Computed values

With PBEsol, we obtain for BaAlGaSe4 (Ama2) (uniaxial strain ∥ [001]: -3%) a lowest optical phonon at the zone centre (negative if imaginary) of 28.54 cm⁻¹, a mean electronic relative permittivity of 5.943 and a long-wavelength refractive index (mean over directions) of 2.438.
With PET-OMat-S (machine-learned potential), we obtain for Cs4Na2Li2TeSe3 (Fmm2) (at 3 GPa) a lowest optical phonon at the zone centre (negative if imaginary) of 48.39 cm⁻¹.
Calculations on BaCaMo4O8 (Amm2) (uniaxial strain ∥ [001]: +3.6%) with PET-OMat-S (machine-learned potential) (remark: doubtful: it relaxed to a cell whose proportions differ from the given one's by over 8%) yield a lowest optical phonon at the zone centre (negative if imaginary) of 63.84 cm⁻¹.
Calculations on Ti6VMoC4 (R3m) with SevenNet-l3i5 (machine-learned potential) yield a lowest optical phonon at the zone centre (negative if imaginary) of 160.0 cm⁻¹.